Computed values

Calculations on titanite-type CaGe2O5 (C2/c, No. 15) (uniaxially strained by -3% along [010], zero transverse strain) with DFT (r2SCAN) yield a strain energy of 10.38 meV per atom and a uniaxial normal stress (compression negative) of -9.921 GPa.

Calculations on hexagonal La2O3 (under +3.6% shear between [1-100] and [0001]) with DFT-PBEsol yield a strain energy of 4.251 meV per atom and a shearing stress (τ) of 2.386 GPa.

With PET-OMAD-S (machine-learned potential), we obtain for Hf2Ti2O (P4/mmm, No. 123) (uniaxially strained by -1% along [110]) a strain energy of 0.792 meV per atom and a uniaxial normal stress (compression negative) of -1.709 GPa.

Calculations on Pb6CdSTe6 (R3m) (-1.5% biaxial strain in the (0001) plane) with MACE-MPA-0 (machine-learned potential) yield a strain energy of 2.800 meV per atom and a mean in-plane stress σ_∥ (positive = tensile) of -0.906 GPa.

Calculations on Pb3Sn3S2Se4 (P-3m1, No. 164) (uniaxially strained by +2.25% along [1-100]) with rev-vdW-DF2 yield a strain energy of 2.570 meV per atom and a uniaxial normal stress (compression negative) of 1.305 GPa.

With hybrid DFT (HSE06), we obtain for PbCdSn2Se4 (P2/m) (+1.5% uniaxial strain along [100]) a strain energy of 0.950 meV per atom and a uniaxial normal stress (compression negative) of 0.793 GPa.

With GFN1-xTB (tight binding), we obtain for Al2PAs (P3m1, No. 156) (+2.4% (0001) biaxial strain) a strain energy of 10.87 meV per atom and a mean in-plane stress σ_∥ (positive = tensile) of 3.216 GPa.

With DFT (r2SCAN), we obtain for Ga2InAsSb2 (Imm2) (+1.5% uniaxial strain along [001]) a strain energy of 1.191 meV per atom and a uniaxial normal stress (compression negative) of 0.908 GPa.

Calculations on SnGe (F-43m) (+4.5% biaxial strain in the (001) plane) with GFN1-xTB (tight binding) yield a strain energy of 23.19 meV per atom and a mean in-plane stress σ_∥ (positive = tensile) of 2.854 GPa.

Calculations on PdCu2 (C2/m) (+2.4% uniaxial strain along [100], other dimensions held) with MEAM (force field) yield a strain energy of 4.687 meV per atom and a uniaxial normal stress (compression negative) of 4.925 GPa.

With DFT-PBEsol, we obtain for MgBi2O6 (P42/mnm) (+1% biaxial strain in the (001) plane) a strain energy of 1.608 meV per atom and a mean in-plane stress σ_∥ (positive = tensile) of 1.985 GPa.

With DFT (LDA), we obtain for Y2O2Se (P-3m1, No. 164) (+3.6% biaxial (0001) strain at constant perpendicular cell length) a strain energy of 36.09 meV per atom and a mean in-plane stress σ_∥ (positive = tensile) of 9.036 GPa.